Calculated properties

thermal ALD of ScSi on Sc/Si-terminated ScSi(010) (axes c < a < b) from ScBr3, then SiH3CH3 (doses: 10 Pa for 2 s then 100 Pa for 10 s, with 5 s purges) was studied in a mean-field microkinetic model on rev-vdW-DF2 (worse than guessing on published processes) (remark: this model missed its lab check; the model has no silicide that is richer in Si; no growth of ScSi; that may be false, as this functional puts deposition too far uphill; growth may be false, as a reactant would probably just condense), where its net per-cycle Sc growth at 100 °C equals 0.00 atoms/nm², its net per-cycle Sc growth at 200 °C equals 0.00 atoms/nm² and its net per-cycle Sc growth at 300 °C equals 0.00 atoms/nm².